With r2SCAN, we obtain for BiBrMgSe$_{2}$ (C2/m) (remark: without LO-TO splitting) a highest zone-center phonon of 273 cm-1.
With PBEsol, we obtain for NbRu$_{7}$ (P$\bar{6}$m2) (remark: without LO-TO splitting) a highest zone-center phonon of 267 cm-1.
With HSE06, we obtain for Au$_{2}$InPd (Fm$\bar{3}$m) (remark: without LO-TO splitting) a highest zone-center phonon of 145 cm-1.
Calculations on CdY2ScC (P4/mmm) with PBEsol (remark: without LO-TO splitting) yield a highest zone-center phonon of 427 cm-1.
With PET-OMat-S (machine-learned potential), we obtain for MoSi$_{8}$VW$_{2}$ (P4/mmm) (remark: without LO-TO splitting) a highest zone-center phonon of 421 cm-1.
With PBEsol, we obtain for InAl3Sb2P2 (P3m1) (+1.5% uniaxial strain along [1-100]) (remark: without LO-TO splitting) a highest zone-center phonon of 419 cm-1.
With HSE03, we obtain for Ba$_{3}$O$_{9}$PbSn$_{2}$ (P$\bar{3}$m1) (remark: without LO-TO splitting) a highest zone-center phonon of 749 cm-1.
Calculations on Ag$_{4}$ScTa$_{3}$ (I4mm) with PBEsol (remark: without LO-TO splitting) yield a highest zone-center phonon of 246 cm-1.
Calculations on HfThBr8 (I-4m2) with CAM-B3LYP+SOC (remark: without LO-TO splitting) yield a highest zone-center phonon of 217 cm-1.
Calculations on PtNi2Co3 (P4/mmm) with BEEF-vdW (remark: without LO-TO splitting) yield a highest zone-center phonon of 251 cm-1.
Calculations on Fe3Ge (Pm-3m) with HSE06 (remark: without LO-TO splitting) yield a highest zone-center phonon of 296 cm-1.
With PET-OMat-S (machine-learned potential), we obtain for HfNb2N (P4/nmm) (remark: without LO-TO splitting) a highest zone-center phonon of 518 cm-1.
With PET-OMat-S (machine-learned potential), we obtain for Hf$_{3}$InZn$_{2}$ (P4/mmm) (remark: without LO-TO splitting) a highest zone-center phonon of 177 cm-1.
With PBEsol, we obtain for BHfRu$_{3}$ (Pm$\bar{3}$m) (remark: without LO-TO splitting) a highest zone-center phonon of 655 cm-1.
With r2SCAN, we obtain for PbSeSnTe (R3m) (remark: without LO-TO splitting) a highest zone-center phonon of 123 cm-1.
With r2SCAN, we obtain for AlLa$_{3}$O (Pm$\bar{3}$m) (remark: without LO-TO splitting) a highest zone-center phonon of 351 cm-1.